{"formula": "AgS2", "sg": "Pa-3", "xc": "r²SCAN", "average DOS within approximately ±0.4 eV of the Fermi level [states/eV per atom]": 0.457, "polycrystalline shear modulus in the Voigt-Reuss-Hill approximation [GPa]": 19.07, "E_VRH [GPa]": 52.15, "elastic modulus C11 [GPa]": 86.37, "elastic modulus C12 [GPa]": 55.26, "elastic modulus C44 [GPa]": 21.85}